When the recoil ejection of H from the surface of rearranged form of α-cristobalite SiO2(101) with NH2 (outermost H coordinated to 1 N of the surface, kicked straight out along the normal, lateral cell area 1.63 nm², 0 K) is calculated with DFT-r2SCAN, the interatomic distance in the H–N bond to the surface before momentum transfer is 1.01 Å, the net Bader charge of the kicked hydrogen atom prior to recoil is 0.42 e and the mean Bader charge ⟨q_N⟩ of its bonding partners before the recoil is -1.68 e.